Computed values

When InZn2Sr (F-43m, cubic) (lattice parameters set to SrMg2In values) is calculated with vdW-DF3-opt2 (remark: doubtful), the mean Fermi speed is 7.385 10⁵ m/s.
We ran MS2 on SnAuPdZr (F-43m, cubic) (lattice parameters set to ZrPdCuSn values) (remark: doubtful) and found that its mean Fermi speed is 7.037 10⁵ m/s.
When Nb2TiNi (P4mm) is calculated with HSEsol (remark: doubtful), the mean Fermi speed is 2.757 10⁵ m/s.
We ran MS-PBEl on GaAu2Zr (Fm-3m, cubic) (lattice parameters set to ZrCu2Ga values) (remark: doubtful) and found that its mean Fermi speed is 8.187 10⁵ m/s.
When CuCa2 (I4/mmm, tetragonal) is calculated with DFT (LDA), the mean Fermi speed is 4.289 10⁵ m/s.
When TaPd (P4/nmm) (-3% biaxial strain in the (001) plane) is calculated with DFT-PBEsol (remark: doubtful), the mean Fermi speed is 4.469 10⁵ m/s.
When GaYSi2 (P4/mmm, tetragonal) (lattice parameters set to YGaAl2 values) is calculated with MS-B86bl (remark: doubtful), the mean Fermi speed is 7.178 10⁵ m/s.
We ran DFT (r2SCAN) on Cu3Ir (Pm-3m, cubic) and found that its mean Fermi speed is 3.836 10⁵ m/s, its Drude ħω_p (rms average over x, y and z) is 5.265 eV and its product of resistivity and electron mean free path, averaged over directions is 8.413 10⁻¹⁶ Ω m².
We ran hybrid DFT (HSE06) on ordered W0.5Mo0.5 (Fd-3m, cubic) (remark: doubtful) and found that its mean Fermi speed is 5.418 10⁵ m/s.
When Sr2MgCu (P4mm) (on the lattice of Sr2MgAg) is calculated with rVV10 (remark: doubtful), the mean Fermi speed is 4.607 10⁵ m/s.
When ordered YTe0.5S0.5 (R3m, rhombohedral) is calculated with TM, the mean Fermi speed is 3.171 10⁵ m/s.
When InAuNiPd (Pmmm, orthorhombic) (under biaxial strain of -2% in the (001) plane) is calculated with OFR2 (remark: doubtful), the mean Fermi speed is 4.172 10⁵ m/s.
When RhReZr2 (P4/mmm, tetragonal) (lattice parameters set to Zr2FeRh values) is calculated with DFT (r2SCAN) (remark: doubtful), the mean Fermi speed is 4.926 10⁵ m/s.
When alpha-Ta2C (P-3m1) (+1.2% shear strain between [11-20] and [1-100]) is calculated with WC (remark: doubtful), the mean Fermi speed is 4.034 10⁵ m/s.
We ran DFT-PBEsol on In2CuAg (Amm2, orthorhombic) (remark: doubtful) and found that its mean Fermi speed is 11.60 10⁵ m/s.
When InSi (Cmcm, orthorhombic) is calculated with DFT (r2SCAN) (remark: doubtful), the mean Fermi speed is 10.60 10⁵ m/s.
When BiTiSe2 (P-6m2, hexagonal) is calculated with DFT (LDA), the mean Fermi speed is 3.931 10⁵ m/s and the highest spin magnetic moment among all atomic sites is 0.000 μ_B.
When PtRuW2 (P4/mmm, tetragonal) is calculated with DFT (LDA), the mean Fermi speed is 6.445 10⁵ m/s.
We ran LDA (VWN) on RuCaAs (P-6m2, hexagonal) (remark: doubtful) and found that its mean Fermi speed is 3.406 10⁵ m/s.
We ran rSCAN on aluminum (I4/mmm, tetragonal) (remark: doubtful) and found that its mean Fermi speed is 15.29 10⁵ m/s.
When TaPd2 (Immm) (+1.2% biaxial strain in the (001) plane) is calculated with DFT-PBEsol, the mean Fermi speed is 5.160 10⁵ m/s, the E_strained − E_unstrained is 5.385 meV per atom and the average in-plane stress (tensile positive) is 4.651 GPa.
We ran hybrid DFT (HSE06) on ZnAgYCa (F-43m, cubic) (remark: doubtful) and found that its mean Fermi speed is 5.866 10⁵ m/s.
We ran r2SCAN-L on InYSn2 (P4/mmm) (remark: doubtful) and found that its mean Fermi speed is 7.435 10⁵ m/s.
We ran HISS on InBi (P4/nmm) (remark: doubtful) and found that its mean Fermi speed is 7.128 10⁵ m/s.
When CdCa2Sr (P4mm, tetragonal) is calculated with DFT (r2SCAN) (remark: doubtful), the mean Fermi speed is 3.758 10⁵ m/s.
When NiCu2W (Pmmm, orthorhombic) is calculated with DFT-PBEsol (remark: doubtful), the mean Fermi speed is 3.518 10⁵ m/s.
When NiRuSc2 (P4/mmm, tetragonal) (at p = 5 GPa) is calculated with DFT-PBEsol (remark: doubtful), the mean Fermi speed is 3.934 10⁵ m/s.
We ran DFT (r2SCAN) on Pd3Rh (I4/mmm, tetragonal) and found that its mean Fermi speed is 3.932 10⁵ m/s, its spin polarisation of the electronic states near the Fermi level is -37.70 %, its product of resistivity and electron mean free path, averaged over directions is 8.184 10⁻¹⁶ Ω m², its basal-plane resistivity scaling figure of merit (ρ_0λ) is 7.278 10⁻¹⁶ Ω m² and its ρ_0λ along c is 10.90 10⁻¹⁶ Ω m².
We ran SCAN on tungsten carbide (Fm-3m, cubic) (remark: doubtful) and found that its mean Fermi speed is 7.820 10⁵ m/s.
We ran hybrid DFT (HSE06) on Al3Zr (P4/mmm) (remark: doubtful) and found that its mean Fermi speed is 5.161 10⁵ m/s.
When GaRe3 (Fm-3m, cubic) is calculated with DFT (r2SCAN) (remark: doubtful), the mean Fermi speed is 3.592 10⁵ m/s.
When VAgGa2 (P4/mmm) is calculated with r2SCAN+D3(BJ)-ATM (remark: doubtful), the mean Fermi speed is 4.194 10⁵ m/s.